With r²SCAN+D4, we obtain for Cu3AsSe2S2 (space group Cmm2) an enthalpy of formation of -0.2 eV atom⁻¹.
With DFT (PBEsol), we obtain for tetragonal As2 Ca1 Sn1 (space group I-42d) an enthalpy of formation of -0.5 eV atom⁻¹.
Calculations on tetragonal ordered MgGe0.5Si0.5P2 (space group I-4) with AK13 yield a calculated E_gap of 2.3 eV.
With HSE06 hybrid DFT, we obtain for trigonal In2 Ta1 Ti3 (space group P-3m1) a calculated E_gap of 0.0 eV.
Calculations on triclinic Bi1 In4 S4 Sb3 (space group P1) with PET-OMat-S+D3(BJ) (machine-learned potential) yield a Hill-averaged shear modulus G_H of 11.80 GPa, an E_VRH of 29.57 GPa, an ω_max(Γ) of the simulation cell of 271.6 1/cm, a ΔE_mix vs. C2/m InSbS and C2/m InBiS of -0.088 meV/atom and a Poisson's ratio from the Hill-averaged bulk and shear moduli of 0.253.
Calculations on Heusler TaRu2Al with HSE06 hybrid DFT (remark: doubtful) yield a calculated E_gap of 0.4 eV.
Calculations on tetragonal Li3 O4 U1 (space group I4/mmm) with MACE-MPA-0 (machine-learned potential) (remark: without LO-TO splitting) yield a highest phonon wavenumber at q = 0 (without LO–TO splitting) of 537 1/cm.
With rSCAN, we obtain for rhombohedral Fe2 La1 Si1 (space group R-3m) an electronic density of states near the Fermi level (within about 0.2 eV) of 0.733 states/eV per atom, an average electron speed at the Fermi level of 3.647 10⁵ m/s, a spin polarisation near the Fermi level of -12.31 % and a maximum site-projected spin moment of 2.123 μ_B.